Simulation summary

When Al2Cu (I4/mmm) (+2% uniaxial strain along [100], other dimensions held) is calculated with PBE, the DOS near E_F (about ±0.2 eV) is 0.371 states/eV per atom and the uniaxial tensile stress (negative in compression) is 3.125 GPa.
We ran MACE-MPA-0 (machine-learned potential) on Ga3P2As (I-4m2) and found that its shear modulus (VRH average) is 41.86 GPa, its VRH Young's modulus is 106.5 GPa, its c11 is 139.6 GPa, its c12 is 36.88 GPa, its c13 is 57.64 GPa and its c33 is 116.7 GPa.